DFT results

r²SCAN gives Mn4Co8GeSi3 (space group R-3m) a site moments (Ge) of -0.04 μB.

r²SCAN gives NaCuScCl5 (space group C2/c) a mean electron effective mass of 1.80 m_e.

r²SCAN predicts that K2PdH2F8 (space group P21/c) has an electron mass (along b) of 9.6 m_e and an electron mass (along c) of 10 m_e.

r²SCAN+U+rVV10 shifted to the HSE06 gap gives CoO2 (space group C2/m) a refractive index at long wavelengths of 2.85, an electronic permittivity of 8.15, a refractive index at 589 nm of 3.21, a birefringence at long wavelengths of 0.689, a birefringence at 589 nm of 0.868 and an onset of direct absorption at 1 per μm of 2.77 eV.

r²SCAN+rVV10 gives Bi2Hg3S2Cl8 (space group C2/m) an elastic constant (C44) of 11.9 GPa, an elastic constant (C55) of 14.2 GPa, an elastic constant (C66) of 10.3 GPa, an elastic constant (C15) of 2.9 GPa, an elastic constant (C25) of 2.0 GPa and an elastic constant (C35) of -3.7 GPa.

r²SCAN+rVV10 shifted to the HSE06 gap predicts that ordered Ba1.5Ca0.5PBr (space group Cm) has a calculated onset above band gap of 0.06 eV, an onset of direct absorption at 10 per μm of 2.57 eV, a direct absorption at 589 nm of 2.5 per μm and an efficiency of an ideal solar cell 0.5 μm thick by direct absorption of 21.4 %.

r²SCAN+rVV10 gives CdBi2 (space group C2/m) a width of hyperbolic range of 0.00 eV and a mean interband ε2 from 800 to 2500 nm of 69.

r²SCAN gives SrHf(PO4)2 (space group P-3) an electron density of states mass of 1.0 m_e, an effective density of conduction states at 300 K of 2.6e+19 per cm³, a distance to the next conduction band of 0.42 eV, a hole mass of 4.8 m_e, a hole density of states mass of 5.7 m_e and an effective density of valence states at 300 K of 3.4e+20 per cm³.